DFT results

We ran DD-PBE0 on HSE06 geometries on an yttrium–fluorine defect pair (YZr–FO) in monoclinic ZrO2 in P2_1/c (charge -1, spin 1/2, on the O site with 3 Zr at a mean 2.09 Å, about C1 symmetry, nucleus: Zr with 7 O at 2.06 to 2.25 Å, 3.4 Å from the atom with the most spin) (remark: not checked against measurements) and found that its ⁹¹Zr quadrupole coupling constant C_Q is -26.4 MHz.
We ran r2SCAN on HSE06 geometries on a lanthanum–gallium defect pair (LaHf–GaHf) in ordered Hf0.5Zr0.5O2 in Pc (polar orthorhombic phase, Hf and Zr in alternate (001) planes, charge -1, spin 1/2, about C1 symmetry, nucleus: Zr with 7 O at 2.05 to 2.24 Å, 2.24 Å from the atom with the most spin) (remark: this charge is never the stable one) and found that its ⁹¹Zr quadrupole coupling constant C_Q is -18.4 MHz and its ∫(ρ↑ − ρ↓) dV over the atom's Voronoi cell is -0.013 electrons.